Calculated properties

HSE06 with spin–orbit coupling run on interface of InₓAl₁₋ₓP (x = 0.625) with Ge₁₋ₓSnₓ (x = 0.0625) grown on Ge(110) (remark: this method failed a lab check: barrier for electrons) finished: electron barrier from the first layer into the second layer = -0.294 eV
r2SCAN+rVV10 run on orthorhombic BaPd(010) grown on trigonal CaMg₂Bi₂(101̄1) finished: minimum interfacial distance = 2.70 angstrom, interface dipole potential step ΔV = -1.09 eV